clean TiN(100), reaction HBpin → C6H12BO2* + H* (by C-H scission, on the surface's metal atoms; HBpin = pinacolborane), 1.16 nm² supercell
functional: optB88-vdW//r2SCAN+rVV10
remark: r2SCAN+rVV10 missed its lab check on barriers
reaction barrier from the adsorbed state: 2.11 eV
E_TS − E(separated reactants): 0.52 eV

host In-O bond close to the interface of an amorphous HfO2 film on amorphous In2O3, 0.5 Å into the amorphous In2O3 from interface 1, total charge 0, reaction: among the atoms of In-O + H2, a step that breaks In-O, In-O, In-O, In-O, In-O, In-O and H-H and forms In-O, In-O, In-O, In-H, In-H, In-O, In-O, In-O and O-H
functional: r2SCAN+rVV10 + transition-state theory with a kT/h prefactor
remark: one path at one site in one model; a more direct path may be much lower; not checked against measurements
base-10 logarithm of the zero-point-corrected forward rate in s⁻¹ at 125 °C: 2.7
base-10 logarithm of the zero-point-corrected forward rate in s⁻¹ at 400 °C: 7.1
log10(k_reverse [s⁻¹]) at 125 °C, incl. ZPE: -5.1
log10(k_reverse [s⁻¹]) at 400 °C, incl. ZPE: 2.5